HSE run on SnCa2O4 in Pbam, orthorhombic, Ir incorporated on the Sn sublattice (IrSn), 1 out of 4 finished: substitutional energy = 3.14 eV
HSE run on PbRhZrLi in F-43m, cubic, (110)-oriented surface, film thickness 13.7 Å finished: computed energy gap = 0.26 eV